* (110)-oriented Al$_2$CuPd surface [Fm$\bar{3}$m], 10.6 Å film: MACE-MPA-0 (machine-learned potential) surface energy 1.02 J/m^2
* MgN$_3$Zr$_2$ [Pnma], Cu at the Mg position, 1 in 8: r2SCAN meta-GGA substitution energy 3.03 eV
* AuCsTe, film with its surfaces parallel to the (001) planes, about 14 Å thick, with Na for the outermost Cs: HSE06 hybrid DFT IP 5.00 eV
* AlIn$_4$N$_5$ [Cm]: HSE06 hybrid DFT theoretical bandgap energy 1.14 eV
* Mn2Pd5Cu [I4/mmm], Co substituting for Cu, 1 in 4: DFT (PBEsol) substitution energy 0.81 eV
* Cs$_2$O$_4$RbTc [I$\bar{4}$2m]: vdW-DF2 (remark: doubtful: it includes the strain energy of another functional's geometry) Cs$_3$TcO$_4$–Rb$_3$TcO$_4$ mixing energy (I$\bar{4}$2m endmembers as reference) 18.17 meV/atom
* Ca$_4$MgSr [P4/mmm]: DFT (PBEsol) density of states N(E) averaged over approximately E$_F$ ± 0.2 eV 1.152 states/eV per atom, arithmetic mean of the Voigt and Reuss shear moduli 9.50 GPa, Hill Young's modulus E$_H$ 24.33 GPa, elastic stiffness constant C$_{11}$ 30.17 GPa, elastic stiffness constant C$_{12}$ 10.68 GPa, elastic stiffness constant C$_{13}$ 15.81 GPa
* (10$\bar{1}$0)-oriented Co$_5$Mo surface [P$\bar{6}$2m], 3.8 Å film: HSEsol theoretical bandgap energy 0.00 eV
* As$_5$In$_6$Sb [C2], neutral As vacancy (site 3 of 5), 36-atom cell, from the pure elements: SevenNet-l3i5 (machine-learned potential) formation enthalpy 1.82 eV
* BaSr4O5 [C2/m], (010) surface, 7.3 Å film: HSE06 hybrid DFT theoretical bandgap energy 2.77 eV
* Al$_6$Cu$_3$Ru [P3m1]: r2SCAN meta-GGA a-axis length 4.124 Å, unit cell dimension c 10.08 Å
* Ba3SnN [P63/mmc], (11-20) surface, 11.3 Å film: r²SCAN+SOC density of states N(E) averaged over approximately E$_F$ ± 0.2 eV 0.805 states/eV per atom
* GaGeSb [P-3m1], As substituting for Ge, 1 in 8: r²SCAN+SOC substitution energy 0.44 eV
* Mg3Y3PdCuAl [P3], neutral Al-on-Mg antisite, 27-atom cell, from the pure elements: BEEF-vdW (remark: doubtful: it includes the strain energy of another functional's geometry) formation enthalpy -0.62 eV
* Ge$_2$W [I4/mmm], Ni at the Ge position, 25% Ni: r2SCAN meta-GGA density of states N(E) averaged over approximately E$_F$ ± 0.4 eV 0.810 states/eV per atom
* AsS$_2$Sc$_3$ [P$\bar{3}$m1], Sb at the As position, 1 in 4: r²SCAN+SOC substitution energy 1.57 eV
* (101)-oriented Au$_4$Fe surface [I4/mmm], 8.4 Å film: PBEsol+DMFT max. long-lived d moment (PM state) 2.835 μ_B, largest instantaneous d-shell moment m$_{inst}$ 2.938 μ_B
* beta-GaS, Fe at the Ga position, 1 in 16: r²SCAN+rVV10 a-axis length 3.589 Å, unit cell dimension c 15.41 Å, avg. dopant–NN distance (4 neighbors) 2.337 Å, relative variation of the volume per atom -0.156 %
* MoSeTe [P6$_3$mc]: r²SCAN+D3(BJ) average volume per atom 22.8 Å³/atom
* (100)-oriented matlockite-type BaFI surface, 6.9 Å film: r2SCAN meta-GGA theoretical bandgap energy 3.93 eV
* Ni$_6$ScSi$_6$ [P6/mmm], Pt at the Ni position, 5.56% Pt: HSE06 hybrid DFT (remark: doubtful: the cells may differ in a second way, such as a distortion that only some of them made, so their differences needn't come from the stated change) density of states N(E) averaged over approximately E$_F$ ± 0.4 eV 0.321 states/eV per atom
* (010)-oriented Al$_5$CuRh$_6$ surface [Cmmm], 6.3 Å film: r²SCAN+D3(BJ)-ATM work function Φ 4.87 eV
* Cd$_5$Hg$_7$S$_{12}$ [Pm]: HSE06 hybrid DFT (remark: doubtful: it includes the strain energy of another functional's geometry) CdS–HgS mixing energy (R3m endmembers as reference) 0.809 meV/atom
* (100)-oriented stannite-type Cu$_2$HgSiTe$_4$ surface, 6.1 Å film: HSE12 theoretical bandgap energy 1.48 eV
* Nb$_5$S$_4$ [I4/m], Te at the S position, 1 in 12: PET-OMat-S (machine-learned potential) substitution energy 1.40 eV
* (11$\bar{2}$0)-oriented AlB$_3$N$_4$ surface [R3m], 4.0 Å film: HSE12 theoretical minimum direct energy gap 2.569 eV
* D022 Al$_3$Ti [I4/mmm], Mo at the Ti position, 1 in 9: optB88-vdW (remark: doubtful: it includes the strain energy of another functional's geometry) substitution energy 0.25 eV
* Sc4Ir2Pt [R-3m]: r2SCAN meta-GGA theoretical bandgap energy 0.00 eV
* BGa$_4$P$_5$ [R3m], neutral Ga-on-P antisite defect (site 3 of 5), 40-atom cell: r2SCAN meta-GGA theoretical HOMO-LUMO energy gap ΔE$_{HL}$ 0.000 eV
* Pd4Ag3 [I4/mmm]: r2SCAN meta-GGA a-axis length 2.801 Å, unit cell dimension c 28.27 Å, density 11.22 g/cm³, mean nearest-neighbour distance 2.785 Å, shortest interatomic contact 2.773 Å
* (110)-oriented Pb$_2$Se$_3$Tl$_2$ surface [C2/m], 12.4 Å film: PET-MAD-S 1.6 (machine-learned potential) surface energy 0.26 J/m^2
* Cu2ZnBr4 [P-42m]: BLYP+U average volume per atom 28.8 Å³/atom